{"formula": "wurtzite cadmium selenide", "sg": "P6₃mc, no. 186", "case": "(101̄0) facet, film 7.4 angstroms in thickness", "xc": "HSEsol", "calculated smallest direct gap [eV]": 2.215, "experiment": "bulk CdSe (P63mc): band gap 1.7 eV (300 K)"}